Calculated properties

crystal  space group  case  theory  result
(110)-oriented tetragonal ordered Sr0.75Ca0.25S surface  P4/mmm  film thickness 11.8 Å  DFT-HSE06  mean NN distance 2.907 Å; slab thickness d between the centres of the outermost atoms 9.051 Å; minimum distance between any two atoms 2.792 Å
PbCd3Se2Te2  Cm  P substituting for Se (4-fold site), 1 in 8  DFT-PBEsol  ΔE_sub 1.5 eV
(101)-oriented tetragonal Ti-Ru-Cu compound Ti3Ru2Cu surface  P4/mmm  film thickness 8.7 Å  HSEsol  DOS within ~0.2 eV of EF 0.570 states/eV per atom
(010)-oriented monoclinic Ge4S2SeTe surface  P21/m  film thickness 9.8 Å  DFT-PBEsol  electron affinity 4.1 eV